r²SCAN gives an extra Mg atom in porous organosilicate glass (SiCOH) with two methyl groups to three Si (charge +1, mean over cells' lowest sites) (remark: the glass is a bond-switching model) a Bader charge of Mg of 1.06 e and a total magnetic moment of 1 μB. B2GP-PLYP-D3(BJ)//ωB97X-D3(BJ) gives the gas-phase dissociative ionization e⁻ + MoEtCl4 → MoCl4⁺ + C2H5 + 2 e⁻ (remark: not checked against measurements) a thermodynamic threshold energy at 0 K of 9.67 eV. scalar-relativistic r2SCAN predicts that an isolated pair of neutral Cr and Ga atoms (lowest electronic state found, classical scattering by the repulsive part of the potential, Ga striking Cr at rest, by laboratory energy) (remark: not checked against measurements) has a Sn(E = 234 eV) of 412 eV Å², a Sn(E = 702 eV) of 743 eV Å², a Sn(E = 2341 eV) of 1260 eV Å² and a Sn(E = 7023 eV) of 1960 eV Å². r2SCAN-D4//PBE0-D3(BJ) gives the gas-phase reaction [InH]2 → 2 InH (remark: not checked against measurements) a heat of dissociation at 298 K of 130.4 kJ/mol. B2GP-PLYP-D3(BJ)//ωB97X-D3(BJ) gives gaseous ZrClBr (name: bromochlorozirconium) (remark: not a one-electron transition, so may not be a spectrum's first strong band) a VIE of 7.47 eV. optB88-vdW//rev-vdW-DF2 predicts that the elementary step CH2C(O)CHC(O)O* + * → CH2C(O)CHCO* + O* on Cu(111) (remark: not checked against measurements) has a ΔE of reaction with adsorbates at infinite separation of 0.95 eV. r2SCAN+rVV10 predicts that a tetragonal P4mm BaTiO3(001) ferroelectric capacitor with Pt(001) electrodes under short-circuit boundary conditions (21 cation planes thick, ending in TiO2, fcc Pt strained to fit the film, abrupt single-domain model, planes counted from the interface that the polarization points away from) (remark: not checked against measurements) has a cation ⟨q_Bader⟩ in cation layer 19 of 2.28 e, a cation ⟨q_Bader⟩ in cation layer 20 of 1.56 e and a cation ⟨q_Bader⟩ in cation layer 21 of 2.12 e. PBEsol + Boltzmann transport with a constant mean free path gives orthorhombic lanthanum nickel silicide (LaNiSi2) (space group Cmcm, #63) (r2SCAN-relaxed structure, c < a < b) (remark: the same calculation in r2SCAN missed its lab check; so anisotropic that a polycrystal's value can lie far from the mean) an effective carrier density derived from the magnitude of the averaged Hall coefficient at 295 K of 3.25 ×10²² cm⁻³ and a μH(295 K) per nm of mean free path of 1.28 cm2/V·s. r²SCAN predicts that cubic rocksalt (B1) AlN with magnesium and zirconium substituting 8.33% and 8.33% of the cations, respectively (unstressed, disorder represented by a single Al40Mg4Zr4N48 quasirandom cell) (remark: not checked against measurements) has an a-axis lattice parameter of 4.130 Å. ωB97M-V/SMD//B3LYP-D4 with no outer waters gives [Ga(SO3)(H2O)5]⁺ in aqueous solution (octahedral, singlet, ligand bound by 1 O; ligand, in any protonation state: sulfite) a highest occupied MO energy of -9.291 eV, a lowest unoccupied MO energy (orbital may be spatially diffuse) of 0.331 eV, a solvation free energy (continuum model) of -539.4 kJ/mol and a dipole moment about the center of mass of 25.90 D. rev-vdW-DF2 predicts that SiH3Cl adsorbed at the (011) face of PtSi with Si termination (axis convention b < a < c) has a Si–H bond distance in the adsorbate of 1.49 Å and a Si–Cl bond distance in the adsorbate of 2.08 Å. HSE gives Pt interstitial inside the layer of free-standing monolayer 2H-MoS2 (remark: the same atoms are lower as another defect; such values missed their lab check) a (+/0) level relative to the valence band maximum of 0.93 eV, a (+/0) level's depth below the conduction band minimum of 1.29 eV, an ε(+1/0) − E_vac of -5.45 eV, a (0/-) level relative to the valence band maximum of 2.02 eV, a (0/-) level's depth below the conduction band minimum of 0.20 eV and an ε(0/-1) − E_vac of -4.35 eV.